gaseous S, name: sulfur atom
functional: ωB97M-V//ωB97X-D3(BJ)
remark: not checked against measurements
adiabatic ionization energy: 10.38 eV

aqueous cleavage of the Ge-S bond of Ge(OH)3-SGeH3 (a cluster model of sulfur-passivated germanium) by H3PO4, microsolvated by 3 additional waters, etchant at 1 mol L⁻¹, second alternative to the lowest-energy path found, associative mechanism
functional: ωB97M-V/SMD//B3LYP-D4
remark: this method missed its lab check
Gibbs energy barrier at 25 °C (largest rise from the reactants or any minimum reached first): 100.8 kJ/mol

rock-salt ZnO, stress-free, space group Fm-3m, pseudocubic axes a ≤ b ≤ c
functional: PBEsol on r2SCAN+rVV10 geometries
remark: not checked against measurements
mean Born effective charge of Zn along a: 2.39 e
mean Born effective charge of Zn along b: 2.39 e
mean Born effective charge of Zn along c: 2.39 e
mean Born effective charge of O along a: -2.39 e
mean Born effective charge of O along b: -2.39 e
mean Born effective charge of O along c: -2.39 e

clean (110) surface of GaAs, N atom (bonded to 2 C and Si, and to Ga of the surface) of intact adsorbed SiMe3(NMe2), surface concentration Γ = 0.74 nm⁻²
functional: r2SCAN ΔSCF on r2SCAN+rVV10 geometries
remark: its lab check passed, but had no case like this
core-level N 1s binding energy (from the vacuum level of the adsorbate-free surface, calibrated to one measured line): 404.43 eV

(111) face of silicon in which each topmost atom carries one CH3, F atom (bonded to Si of the surface) of reacted BF3 (split into CH3BF2 (with CH3 from the slab, with no bond to the surface) and F (on Si)), surface concentration Γ = 0.87 nm⁻²
functional: r2SCAN+rVV10
remark: other products may be lower
bond length F-Si (to the surface): 1.65 Å
height above the adsorbate-free surface's top heavy atom: -0.3 Å

bare Mo(110) surface versus an amorphous Si3N4 surface with 4.3 NH2 per nm² and 4.3 NH per nm², initial uptake of bis(ethylbenzene)molybdenum after the inhibitor acetylacetone (enol) (100 Pa; a layer with a one-molecule gap in each cell wherever it stays), under 10 Pa of precursor
functional: transition-state theory on r2SCAN+rVV10 (no better than guessing on published processes)
remark: this method missed its lab check on sticking probabilities; first steps on ideal surfaces, not a film's selectivity; one patch of a glass that a learned potential made; the slab has a lower form; this approach missed its lab check on selectivity; uptake on Mo(110) may be too high; uptake on Si3N4 is rough
log10 of the uptake rate on Mo(110) over that on Si3N4 (150 °C): 15.1
log10 of the uptake rate on Mo(110) over that on Si3N4 (250 °C): 12.3
log10 of the uptake rate on Mo(110) over that on Si3N4 (350 °C): 10.5

chlorinated m-HfO2(-111) with 9.2 Cl/nm², reaction Hf* + 4 Cl* + CO(g) → Hf vacancy + HfCl4(CO)(g) at a top Hf atom (originally bonded to 4 O and 3 Cl), 1.31 nm² slab cell
functional: r2SCAN+rVV10
remark: not checked against measurements; includes the strain of a crowded layer; may include a rearrangement of the surface
overall reaction energy per atom removed: 1.18 eV

W(CH2)(CH3) adspecies on the Si termination of tetragonal WSi2(112)
functional: RPBE//rev-vdW-DF2
remark: the same calculation in rev-vdW-DF2 missed its lab check
formation energy (against W(s), CH4(g) and H2(g)): 1.91 eV

pristine W(110), Mo(CO)6 adsorbed on a full inhibitor layer of butylamine (bound by BuNH2 → C4H10N* + ½ H2; 6.1 per nm²), less one molecule per cell,, in-plane cell area 1.48 nm²
functional: r2SCAN+rVV10
remark: not checked against measurements; it binds more strongly between the inhibitors
molecular adsorption energy (negative if bound): -0.40 eV

model native oxide of Cu: Cu2O(100), bridging OH coverage 5.6 per nm², reaction O-H* + Hf(OiPr)4 → O-Hf(OiPr)3* + iPrOH (Hf(OiPr)4 = tetraisopropoxohafnium), in-plane cell area 1.43 nm²
functional: r2SCAN+rVV10
remark: this method missed its lab check on barriers; crowded by its periodic images; includes a rearrangement of the surface
activation barrier (from the adsorbed state): 0.32 eV

silicon dangling bond with two Si neighbors and one O neighbor, near the interface between Si(001) and HfSiO4, 0.6 Å into the Si from interface 2, the lower (001) face of Si against HfSiO4, total charge 0, reaction: Si• + H2O → Si-OH + H
functional: LC-ωPBE + transition-state theory with a kT/h prefactor
remark: one path at one site in one model; the bonds that change differ from those named; the released atom ends up bonded, not free; the products have a lower arrangement; not checked against measurements
log10 of the zero-point-corrected reverse rate per second (at 125 °C): 2.5
log10 of the zero-point-corrected reverse rate per second (at 400 °C): 7.0

CF2 adsorbed on the fluorinated α-Al2O3(0001) surface with a bridging F density of 15.3 nm⁻², molecular adsorption, coverage 0.73 nm⁻²
functional: RPA+rSE@PBEsol//r2SCAN+rVV10
remark: not checked against measurements
adsorption energy (negative if bound): -0.14 eV

gaseous GeCl2(acac), name: (acetylacetonato)dichlorogermanium
functional: ωB97M-V//ωB97X-D3(BJ)
remark: not checked against measurements
adiabatic ionization energy: 5.95 eV

gas-phase reaction AlMe2(nBu) → AlHMe2 + C4H8, C4H8: 1-butene
functional: r2SCAN-D4//PBE0-D3(BJ)
remark: the same calculation in ωB97M-V missed its lab check; the saddle lies below the separated products
activation enthalpy at 298 K (one step): 100.9 kJ/mol

pristine Ir(111) surface, reaction TaCl5 → TaCl4* + Cl* (dissociative adsorption), in-plane supercell area 1.02 nm²
functional: r2SCAN+rVV10
remark: not checked against measurements
adsorption energy before reaction (negative if bound): -2.85 eV
reaction energy (from the separated reactants to the product): -3.05 eV
reaction energy (from the separated reactants to the product, at the best site found): -3.13 eV

polar orthorhombic Hf0.5Zr0.5O2 whose cation sites are 6.25% Gd and 3.12% Ti, with 1.56% of the O sites vacant to compensate, zero external stress, single Zr15Hf14Gd2TiO63 SQS cell, concerted ferroelectric switching by O migration across the cation layers via Pbcm
functional: HSE06 on r2SCAN+rVV10 geometries
remark: not checked against measurements
switching barrier: 161.7 meV per formula unit

reaction BC* → B* + C* on Si-terminated IrSi(011) (axes b < a < c)
functional: rev-vdW-DF2
remark: not checked against measurements; the surface itself rearranges
reaction energy (each species adsorbed separately): 0.97 eV

breakup of surface-bound SiBr4 into surface-bound SiBr3 and Br fragments on (021)-oriented, Si-terminated C49 TiSi2 (crystal axes chosen so that a < c < b)
functional: rev-vdW-DF2
remark: not checked against measurements
reaction energy (each species adsorbed separately): -1.40 eV

amorphous InGaZnO4, O atom (bonded to 1 In, 1 Ga and 2 Zn; 3.12 Å from the defect) at an O vacancy (charge +2; the missing O was bonded to 1 In and 2 Ga; nearest metals Ga at 1.9 Å, Ga at 2.2 Å, In at 2.3 Å, Zn at 2.8 Å and Zn at 2.9 Å)
functional: LAK on r2SCAN geometries
remark: such values missed their lab check; a learned potential made the glass
quadrupole coupling C_Q of ¹⁷O: -2.44 MHz

the reaction cyclo[CH2CH2CH2CH2CH2CH2CHCH]* → cyclo[CH2CH2CH2CHCH2CH2CHCH]* + H* on Al/Ir-terminated IrAl(110)
functional: rev-vdW-DF2
remark: this method missed its lab check
activation barrier from the adsorbed reactant: 1.23 eV
energy of the transition state relative to the gas-phase reactant: -0.37 eV

a single W adatom on Mo(110) with Ni in a quarter of its top layer
functional: RPBE
remark: not checked against measurements; the added element's arrangement is assumed
hopping diffusion barrier in the easiest direction: 1.115 eV
barrier for exchange with a surface atom: 1.166 eV

gas-phase reaction AlMe2(SMe) → AlMe2 + SMe
functional: ωB97M-V//PBE0-D3(BJ)
remark: not checked against measurements
bond dissociation enthalpy at 298 K: 389.6 kJ/mol
Gibbs energy of reaction at 298 K and 1 bar: 347 kJ/mol
Gibbs energy of reaction at 500 K and 1 bar: 315 kJ/mol
Gibbs energy of reaction at 700 K and 1 bar: 284 kJ/mol

Pt (Fm-3m), O migration by the interstitial mechanism, at the highest saddle for diffusion in three dimensions, O next to 4 Pt
functional: r2SCAN meta-GGA
remark: run without spin, though r2SCAN would give the crystal moments
Bader charge of O: -0.78 e
Bader volume of O: 7.3 Å³

single ruthenium adatom on ruthenium (0001) with a quarter-monolayer oxygen coverage
functional: r2SCAN+rVV10
remark: the slab's magnetism may be an artefact; the added element's arrangement is assumed
distance to the nearest O atom (at the easiest hop's saddle): 2.07 Å
height above the clean surface's outermost atom (at the easiest hop's saddle): 0.75 Å
Bader charge (at the easiest hop's saddle): 0.36 e
magnitude of its Hirshfeld spin moment (at the easiest hop's saddle): 2.10 μB